First-principles data

According to DFT-r2SCAN, trigonal MnZnS2 (space group P3m1, #156) (ferromagnetic (10-10) planes stacked antiferromagnetically) has a net moment of 0.00 μB/atom. At the DFT-r2SCAN level, PtLi7 (space group Fm-3m) (+3% biaxial strain in the (001) plane) (remark: doubtful) shows a volume of 15.6 Å³/atom. According to SevenNet-0 (machine-learned potential), triclinic In3AlP2Bi2 (space group P1, #1) has a volume of 30.9 Å³/atom. At the DFT-r2SCAN level, Ba2InMnO5 (space group Ima2) shows a theoretical gap between filled and empty bands at the mesh's k-points, which can be wider than the band gap (0 if under 0.1 eV) of 0.00 eV.